First-principles data

amorphous InGaZnO4 (cooled at 270 K/ps), O atom (bonded to 1 In, 1 Ga and 2 Zn; 2.98 Å from the defect) at an O vacancy holding two H (charge +2; as one H on metal and a hydroxyl; the missing O was bonded to 2 Ga and 1 Zn; nearest metals Ga at 1.8 Å, Zn at 1.9 Å, Ga at 2.4 Å, In at 2.8 Å and Zn at 3.6 Å) / LAK on r²SCAN geometries (remark: such values missed their lab check; a learned potential made the glass; includes a lasting rearrangement of the glass) / quadrupole coupling C_Q of ¹⁷O: -3.29 MHz
β-Si3N4 [P63/m], B on Si's site next to B on Si's site, charge -1, spin 1/2, about Cs symmetry, nucleus: Si with 4 N at 1.73 to 1.76 Å, 3.28 Å from the atom with the most spin, mean of 4 alike / hybrid DFT (HSE06) (remark: the isotropic part lacks core polarization) / principal ²⁹Si hyperfine value (smallest in size): 1.64 MHz / principal ²⁹Si hyperfine value (middle in size): 3.24 MHz / principal ²⁹Si hyperfine value (largest in size): 3.30 MHz